DFT results

Pd8CuSi2 (C2/m)
functional: DFT (r2SCAN)
states at the Fermi level per eV per atom of its element (Pd 4d): 0.25
states at the Fermi level per eV per atom of its element (Cu 3d): 0.19
states at the Fermi level per eV per atom of its element (Si 3p): 0.33